Calculated properties

SrGdO(BO3) (Pnma); r2SCAN shifted to the HSE06 gap; refractive index at long wavelengths: 1.77; electronic permittivity: 3.12; refractive index at 589 nm: 1.79; birefringence at long wavelengths: 0.022; birefringence at 589 nm: 0.022; Abbe number: 54